reaction RuCp2(g) + 15 H2(g) → Ru(s) + 10 CH4(g) by ωB97M-V with measured sublimation enthalpies (remark: this method missed its lab check) -> ΔH_rxn(298 K) -10.88 eV
reaction MoBr4(g) + 2 chd(g) → Mo(s) + 2 C6H6(g) + 4 HBr(g), chd: 1,3-cyclohexadiene by CCSD(T) with measured sublimation enthalpies -> ΔH_rxn(298 K) -0.61 eV
reaction IrCl(CO)3(g) + 1/2 [AlI3]2(g) → Ir(s) + AlClI2(g) + 3 CO(g) + 1/2 I2(g) by ωB97M-V with measured sublimation enthalpies (remark: this method missed its lab check) -> ΔH_rxn(298 K) 1.58 eV
the reaction 1/2 [RhCl(CO)2]2(g) + HCHO(g) → Rh(s) + 3 CO(g) + 1/2 H2(g) + HCl(g) by CCSD(T) with measured sublimation enthalpies -> ΔH_rxn(298 K) 0.85 eV